First-principles data

As1 Cu1 Ge1 Se1 [R3m]; PBEsol; average DOS within approximately ±0.2 eV of the Fermi level 0.165 states/eV per atom; average band velocity magnitude at EF 4.401 10⁵ m/s
La2Rh2In3 [C2/m], (100) surface, 4.7 Å film; PBEsol; average DOS within approximately ±0.2 eV of the Fermi level 0.819 states/eV per atom
Fe1 In1 Sc2 [P4/mmm]; WC; average DOS within approximately ±0.2 eV of the Fermi level 0.404 states/eV per atom; average band velocity magnitude at EF 4.375 10⁵ m/s
Ca1 Ga2 Pt2 [P4/nmm], (100) face, 4.1 Å thick film; HSE06 (remark: doubtful); average DOS within approximately ±0.2 eV of the Fermi level 0.234 states/eV per atom
Al3 Ca3 Ge2 Zn1 [P-62m], (10-10) face, 12.1 Å thick film; BEEF-vdW; average DOS within approximately ±0.2 eV of the Fermi level 0.290 states/eV per atom
Co1 La4 Te2 [I4/mmm], (100) face, 9.7 Å thick film; r²SCAN; average DOS within approximately ±0.2 eV of the Fermi level 0.944 states/eV per atom
MnP-type ZrTe, (110) face, 5.0 Å thick film; r²SCAN; average DOS within approximately ±0.2 eV of the Fermi level 1.035 states/eV per atom
As1 Ba1 F1 [Cmcm], (110) face, 8.5 Å thick film; HSE06 (remark: doubtful); average DOS within approximately ±0.2 eV of the Fermi level 0.226 states/eV per atom
VW3N4 [Imm2], (100) surface, 5.7 Å film; HSE06; average DOS within approximately ±0.2 eV of the Fermi level 0.260 states/eV per atom
Ir1 Mn2 N1 [P-6m2]; HSE06 (remark: doubtful: a missing or small moment may come from starting with too little spin, or none); average DOS within approximately ±0.2 eV of the Fermi level 0.704 states/eV per atom
Sb6 Y5 Zr1 [C2/m], (010) face, 19.3 Å thick film; r2SCAN+SOC; average DOS within approximately ±0.2 eV of the Fermi level 0.263 states/eV per atom
Al6 Cu5 Ni1 [Cmmm], (010) face, 12.3 Å thick film; PBEsol; average DOS within approximately ±0.2 eV of the Fermi level 0.250 states/eV per atom
As2 Ba1 Ir1 [Cmcm], (001) face, 9.0 Å thick film; HSE06; average DOS within approximately ±0.2 eV of the Fermi level 0.443 states/eV per atom
Hf1 Ru3 Zr2 [P-3m1], (10-10) face, 3.9 Å thick film; PBEsol; average DOS within approximately ±0.2 eV of the Fermi level 1.006 states/eV per atom
Cr1 Mn3 V4 [P4/mmm], (110) face, 8.0 Å thick film; r²SCAN; average DOS within approximately ±0.2 eV of the Fermi level 0.896 states/eV per atom
Mn1 Ru3 V2 [P4/mmm], (101) face, 8.5 Å thick film; r²SCAN (remark: not the ground state); average DOS within approximately ±0.2 eV of the Fermi level 0.679 states/eV per atom; electron spin polarization in an energy window around EF 44.90 %; largest single-site spin moment (m_max) 4.159 μ_B